First-principles data

HSE06+rVV10 on r2SCAN+rVV10 geometries run on single Mn atom on suspended graphene with a hexavacancy (one C6 ring missing) whose 6 rim atoms are each saturated with one H (remark: not checked against measurements; assumes that the spin changes freely) finished: penetration barrier through the sheet from the landing site = 2.01 eV
RPBE on r2SCAN+rVV10 geometries run on free-standing h-BN monolayer with one B vacancy and one Mo adatom, at 2% biaxial tensile strain (remark: not checked against measurements; leaving the opening costs more) finished: penetration barrier through the sheet from the landing site = 1.85 eV
RPBE on r2SCAN+rVV10 geometries run on GaSe monolayer, free-standing, with one top-side Se point vacancy and one Rh atom (remark: not checked against measurements; from below, a trap on the path costs more to leave; leaving the opening costs more) finished: E_a for penetration of the sheet from above, from the landing site = 1.99 eV, activation energy for passing through the sheet from below, starting from the landing site = 0.19 eV
rev-vdW-DF2 on r2SCAN+rVV10 geometries run on one Mn atom on free-standing monolayer 1H-MoTe2 with O in place of one Te of the upper face (remark: not checked against measurements; assumes that the spin changes freely) finished: E_a for penetration of the sheet from above, from the landing site = 1.01 eV, activation energy for passing through the sheet from below, starting from the landing site = 0.16 eV, permeation barrier across the sheet, referenced to the lowest-energy site = 1.61 eV
RPBE on r2SCAN+rVV10 geometries run on single Pb atom on bicrystalline freestanding monolayer h-BN, 21.8° tilt boundary, 5-7 ring structure with B-B bonds (remark: not checked against measurements; assumes that the spin changes freely) finished: E_a for penetration of the sheet from above, from the landing site = 6.73 eV, activation energy for passing through the sheet from below, starting from the landing site = 6.61 eV
rev-vdW-DF2 on r2SCAN+rVV10 geometries run on lone Ag atom on a substrate-free pristine 1T-ZrS2 single layer (remark: not checked against measurements; may not be converged) finished: penetration barrier through the sheet from the landing site = 2.68 eV
rev-vdW-DF2 on r2SCAN+rVV10 geometries run on isolated Mg atom on a suspended pristine GaS monolayer (remark: not checked against measurements) finished: penetration barrier through the sheet from the landing site = 2.08 eV
HSE06+rVV10 on r2SCAN+rVV10 geometries run on Pt adatom on free-standing h-BN monolayer containing a four-atom nanopore (one N and its three nearest neighbours) with one H attached to each of its 6 rim atoms (remark: not checked against measurements) finished: penetration barrier through the sheet from the landing site = 1.24 eV